scandium-doped wurtzite GaN (41.7% of cation sites), (0001)-oriented film at -2% biaxial strain, single Ga28Sc20N48 special quasirandom structure; r2SCAN+rVV10; mean Z*_⊥(Ga), perpendicular to c 2.71 e; average Born effective charge of Ga along the c axis 2.82 e; mean Z*_⊥(Sc), perpendicular to c 3.07 e; average Born effective charge of Sc along the c axis 3.20 e; mean Z*_⊥(N), perpendicular to c -2.86 e; average Born effective charge of N along the c axis -2.98 e
the reaction RhCl(PF3)2* → Rh(PF3)2* + Cl* on Si-terminated MnP-type RhSi(011) (axes b < a < c); RPBE//rev-vdW-DF2 (remark: the barrier may be too low, as DFT didn't follow the whole path; it probably has a faster way to split); activation energy from the adsorbed reactant 0.62 eV; transition-state energy relative to the gas-phase reactant -1.86 eV